DFT results

Formula; Symmetry; Theory; Remark; Enthalpy of mixing ΔH_mix from the P-6m2 end members InVSe2 and InNiSe2 [meV atom⁻¹]
In3V2NiSe6; P-62m; SOGGA; doubtful: the cell and its end members may not have kept one structure; 71.31